Computed values

| formula | space group | case | method | remark | carbon-13 contact hyperfine coupling [MHz] | anisotropic ¹³C HFC A_aniso (A∥ = A_iso + 2A_aniso) [MHz] | net spin within the atom's Voronoi cell [electrons] |
|---|---|---|---|---|---|---|---|
| 4H-silicon carbide | P6_3mc | Co substituting for Si, 4H polytype, charge -1, spin 2, on the hexagonal site of Si, about Cs symmetry, nucleus: C with 3 Si at 1.84 to 1.85 Å and 1 Co at 2.00 Å, 2.0 Å from the atom with the most spin | DD-PBE0 on HSE06 geometries | the ground state is unsure | 9.12 | 3.67 | 0.173 |